Calculations on O6 Pd1 Ti2 [P42/mnm, #136] (no spin) with r2SCAN meta-GGA yield an atomic volume of 11 Å3/atom.